DFT results

H_i in amorphous InGaZnO4 with a low mass density of 4.75 g/cm³, mean over samples by HISS + transition-state theory with r²SCAN prefactors (remark: a learned potential made the glass; the activation energy is too high, to judge by measurements) → effective activation energy of defect diffusion, charge state +1, 100 to 400 °C 1.59 eV